{"compound": "As substituting for Si at the (211) twin boundary in C11b MoSi2", "system": "substituting for Si 3.4 Å from the boundary plane, one solute atom per 0.85 nm²", "method": "r2SCAN", "remark": "not checked against measurements", "E_seg relative to a substitutional site in bulk MoSi₂ (negative if bound) [eV]": 0.02}